First-principles data

Calculations on the W<sub>3</sub>Si<sub>4</sub>(110) surface [I4/mmm] with r²SCAN yield an E<sub>vac</sub> − E<sub>F</sub> of 4.42 eV.
With r²SCAN, we obtain for the (113) surface of TiW7 [P4/mmm] an E<sub>vac</sub> − E<sub>F</sub> of 4.42 eV.